Calculated properties

With r2SCAN on r2SCAN+rVV10 geometries, we obtain for a Cl atom (bonded to Si) of intact adsorbed Si(nPr)Cl3 on pristine Ru(0001) (coverage 0.99 per nm²) (remark: at best metastable, as a reacted form is lower; the hole is probably overscreened in this small cell; a charge-transfer final state, so the main line may lie higher) a Bader charge of Cl (with the core hole, counting its charge) of -0.10 e and an adsorbate's gain of Bader electrons with the core hole (which overstates the charge transfer) of 0.64. Calculations on a Cl atom (bonded to P; one of 3 alike) of gaseous phosphoryl chloride (POCl3) (isolated molecule) with r2SCAN on r2SCAN+rVV10 geometries yield a Bader charge of Cl (ground state) of -0.57 e and a Bader charge of Cl (with the core hole, counting its charge) of 0.12 e. Calculations on a Cl atom (in Cl2Hf; bonded to Hf; one of 2 alike) of the adsorbed product of the step O-H* + O-HfCl3* → (O)2HfCl2* + HCl (earlier: HfCl4 binds at O-H and loses Cl as HCl) on amorphous SiO2 with 4.1 OH per nm² (coverage 0.69 per nm²) with r2SCAN on r2SCAN+rVV10 geometries (remark: one small patch, and a learned potential made the glass; the surface is metastable, as it has a lower form; the product may have lower forms) yield a Bader charge of Cl (ground state) of -0.62 e, a Bader charge of Cl (with the core hole, counting its charge) of 0.12 e, an adsorbate's gain of Bader electrons with the core hole (which overstates the charge transfer) of 0.19 and a range of the initial-state Cl 2p3/2 shifts over the like atoms (highest less lowest) of 0.14 eV. Calculations on a Cl atom (bonded to 2 Ir of the surface) of reacted Cl2 (split into 2 × Cl (on Ir)) on Ir(111), with a quarter layer of O in fcc hollows (2×2) (coverage 0.98 per nm²) with r2SCAN on r2SCAN+rVV10 geometries (remark: other products may be lower) yield a Bader charge of Cl (ground state) of -0.34 e, a Bader charge of Cl (with the core hole, counting its charge) of 0.04 e and an adsorbate's gain of Bader electrons with the core hole (which overstates the charge transfer) of 0.65. With r2SCAN on r2SCAN+rVV10 geometries, we obtain for a Cl atom (bonded to 3 Mo of the surface) of adsorbed atomic Cl on bare Mo(110) (coverage 0.89 per nm²) a Bader charge of Cl (ground state) of -0.64 e, a Bader charge of Cl (with the core hole, counting its charge) of -0.12 e and an adsorbate's gain of Bader electrons with the core hole (which overstates the charge transfer) of 0.48. With r2SCAN on r2SCAN+rVV10 geometries, we obtain for a Cl atom (in Cl3Si; bonded to Si; one of 3 alike) of the adsorbed product of the step Si-H* + SiCl4 → Si-SiCl3* + HCl on Si(100)-(2×1) with two H atoms per dimer, one at each end (coverage 0.85 per nm²) (remark: the product may have lower forms) a Bader charge of Cl (ground state) of -0.74 e, a Bader charge of Cl (with the core hole, counting its charge) of 0.01 e and an adsorbate's gain of Bader electrons with the core hole (which overstates the charge transfer) of 0.35. Calculations on a Cl atom (bonded to Al, and to Al of the surface) of intact adsorbed AlMe2Cl on bare α-Al2O3(0001) (coverage 0.73 per nm²) with r2SCAN on r2SCAN+rVV10 geometries yield a Bader charge of Cl (ground state) of -0.83 e, a Bader charge of Cl (with the core hole, counting its charge) of -0.02 e and an adsorbate's gain of Bader electrons with the core hole (which overstates the charge transfer) of 0.16. Calculations on a Cl atom (bonded to Al and 2 Ru of the surface) of reacted MoCl5 (split into Cl4Mo (on Al and Ru) and Cl (on Al and Ru)) on bare, unpassivated (110) RuAl (coverage 1.00 per nm²) with r2SCAN on r2SCAN+rVV10 geometries (remark: other products may be lower) yield a Bader charge of Cl (ground state) of -0.64 e, a Bader charge of Cl (with the core hole, counting its charge) of -0.12 e and an adsorbate's gain of Bader electrons with the core hole (which overstates the charge transfer) of 0.56. Calculations on a Cl atom (bonded to Mo) of intact adsorbed MoO2Cl2 on hydroxylated monoclinic HfO2(-111), with 2.3 terminal OH and 2.3 bridging OH per nm² (coverage 0.76 per nm²) with r2SCAN on r2SCAN+rVV10 geometries yield a Bader charge of Cl (ground state) of -0.49 e, a Bader charge of Cl (with the core hole, counting its charge) of 0.12 e and an adsorbate's gain of Bader electrons with the core hole (which overstates the charge transfer) of 0.26. Calculations on a Cl atom (bonded to Si and Co of the surface) of reacted ZrCl4 (split into Cl3Zr (on Co and Si) and Cl (on Co and Si)) on (111)-oriented CoSi2 with a bare surface ending in the atomic planes Si, Co, Si (coverage 0.91 per nm²) with r2SCAN on r2SCAN+rVV10 geometries (remark: other products may be lower) yield a Bader charge of Cl (ground state) of -0.66 e, a Bader charge of Cl (with the core hole, counting its charge) of -0.08 e and an adsorbate's gain of Bader electrons with the core hole (which overstates the charge transfer) of 0.49. Calculations on a Cl atom (in Cl4Ta; bonded to Ta) of reacted TaCl5 (split into Cl4Ta (on In and O) and Cl (on Ga)) on amorphous InGaZnO4 surface at a coverage of 6.9 OH per nm² (coverage 0.86 per nm²) with r2SCAN on r2SCAN+rVV10 geometries (remark: one small patch, and a learned potential made the glass; the surface is metastable, as it has a lower form; other products may be lower) yield a Bader charge of Cl (ground state) of -0.60 e, a Bader charge of Cl (with the core hole, counting its charge) of 0.08 e and an adsorbate's gain of Bader electrons with the core hole (which overstates the charge transfer) of 0.28. Calculations on a Cl atom (bonded to Si; accepting 2 H bonds from N; one of 2 alike) of intact adsorbed SiCl4 on amorphous Si3N4 bearing 4.3 NH2 groups and 4.3 NH groups per square nanometer (coverage 0.86 per nm²) with r2SCAN on r2SCAN+rVV10 geometries (remark: one small patch, and a learned potential made the glass; the surface is metastable, as it has a lower form; a bond of the surface opens) yield a Bader charge of Cl (ground state) of -0.75 e, a Bader charge of Cl (with the core hole, counting its charge) of -0.01 e, an adsorbate's gain of Bader electrons with the core hole (which overstates the charge transfer) of 0.14 and a range of the initial-state Cl 2p3/2 shifts over the like atoms (highest less lowest) of 0.31 eV. Calculations on a Cl atom (in Cl3Hf; bonded to Hf, and to Zn of the surface; one of 2 alike) of the adsorbed product of the step O-H* + HfCl4 → O-HfCl3* + HCl on hydroxylated wurtzite ZnO(0001), with 5.6 bridging OH per nm² (coverage 0.92 per nm²) with r2SCAN on r2SCAN+rVV10 geometries (remark: the slab has an unscreened polarization field; the product may have lower forms) yield a Bader charge of Cl (ground state) of -0.67 e, a Bader charge of Cl (with the core hole, counting its charge) of 0.04 e, an adsorbate's gain of Bader electrons with the core hole (which overstates the charge transfer) of 0.22 and a range of the initial-state Cl 2p3/2 shifts over the like atoms (highest less lowest) of 0.08 eV. With r2SCAN on r2SCAN+rVV10 geometries, we obtain for a Cl atom (in Cl3Ge; bonded to Ge, and to Al of the surface; one of 2 alike) of reacted GeCl4 (split into Cl3Ge (on Al and Ni) and Cl (on Al and Ni)) on bare, unpassivated (110) NiAl (coverage 1.08 per nm²) (remark: other products may be lower) a Bader charge of Cl (ground state) of -0.64 e, a Bader charge of Cl (with the core hole, counting its charge) of -0.04 e and an adsorbate's gain of Bader electrons with the core hole (which overstates the charge transfer) of 0.60. With r2SCAN on r2SCAN+rVV10 geometries, we obtain for a Cl atom (in ClSi; bonded to Si) of the adsorbed product of the step SiH2Cl2 → SiH2Cl* + Cl* on pristine W(110) (coverage 0.88 per nm²) (remark: the product may have lower forms) a Bader charge of Cl (ground state) of -0.74 e, a Bader charge of Cl (with the core hole, counting its charge) of -0.06 e and an adsorbate's gain of Bader electrons with the core hole (which overstates the charge transfer) of 0.68. With r2SCAN on r2SCAN+rVV10 geometries, we obtain for a Cl atom (bonded to Ti of the surface) of adsorbed atomic Cl on TiN(111), with a full layer of O in the places of the next N, and H on one O in three (coverage 1.08 per nm²) (remark: an idealized termination; a bond of the surface opens; the hole is probably overscreened in this small cell) a Bader charge of Cl (with the core hole, counting its charge) of 0.00 e and an adsorbate's gain of Bader electrons with the core hole (which overstates the charge transfer) of 0.40.